Calculated properties

crystal; space group; system; theory; remark; result
Sn3Au4; I-43d; Bi on the Sn site, sublattice concentration 1/12; r2SCAN; -; density of states within about 0.4 eV of the Fermi level 0.350 states/eV per atom
Sb6SeTe8; -; neutral Sb vacancy (next to 1 Se and 5 Te) in a sheet, supercell size: 30 atoms, reference: pure elements; PET-OMat-S+D3(BJ) (machine-learned potential); -; formation energy 1.46 eV
Al2GaB2As5(11-20); R3m; 7.5 Å thick film; rev-vdW-DF2; doubtful: it includes the strain energy of another functional's geometry; surface energy 0.65 J/m²
rock-salt zirconium(III) nitride; -; neutral N vacancy, N-rich limit, 32-atom supercell; r2SCAN; -; formation energy 3.55 eV
Fe5B2Si; Fmmm; Ge on the Si site, sublattice concentration 1/4; r2SCAN; -; "density of states within about 0.4 eV of the Fermi level 0.555 states/eV per atom; spin polarisation near the Fermi level -40.07 %; net spin moment of the cell 42.6 μB; largest spin moment on one atom 2.495 μB"
cesium metazirconate; Cmcm; -; HSE06; -; "calculated widest gap near the Fermi level 5.406 eV; calculated gap between filled and empty levels 5.406 eV"
Ni6Fe5Ge(001); Immm; 15.7 Å thick film; r2SCAN; -; magnetic moment 1.51 μB per atom
ScAlN2; C2/m; Sn substituting for Al (site 3 of 3), 1 in 8; r2SCAN; -; substitution energy 4.46 eV
TiAg3F7; R3m; neutral H at an interstitial site, supercell of 33 atoms; HSE06; -; "calculated widest gap near the Fermi level 2.905 eV; calculated gap between filled and empty levels 0.000 eV"
Fr2TlRhF6; Fm-3m; Zn substituting for Tl, 1 in 4; PBEsol; doubtful: the moment doesn't fit the electron count, so bands are partly filled on this k-mesh; "net spin moment of the cell 0.741 μB; largest spin moment on one atom 0.298 μB"
BaMgGa3; I-4m2; (100) surface, 9.0 Å film; HISS; doubtful: it includes the strain energy of another functional's geometry; surface energy 0.81 J/m²
Al2Ag3Ni2Cu; Pmm2; -; MACE-MPA-0 (machine-learned potential); -; energy of mixing from Cu3Ag3Al2 and Ni3Ag3Al2 in the Pmm2 structure -3.12 meV/atom